{"formula": "reaction Ru(MeCp)2(g) + 31 O3(g) → Ru(s) + 12 CO2(g) + 31 O2(g) + 7 H2O(g)", "xc": "CCSD(T) with measured sublimation enthalpies", "298 K reaction enthalpy [eV]": -114.44}
{"formula": "reaction MoCp(CO)2(NO)(g) + 3 H2O(g) → Mo(s) + HCN(g) + 6 CO(g) + 5 H2(g)", "xc": "CCSD(T) with measured sublimation enthalpies", "298 K reaction enthalpy [eV]": 4.12}
{"formula": "reaction RhCp(CO)2(g) + 5 (CH3)2NNH2(g) → Rh(s) + 5 CH3NCH2(g) + 5 HCN(g) + 2 CO(g) + 15/2 H2(g)", "xc": "ωB97M(2) with measured sublimation enthalpies", "remark": "the same calculation in ωB97M-V missed its lab check", "298 K reaction enthalpy [eV]": 6.85}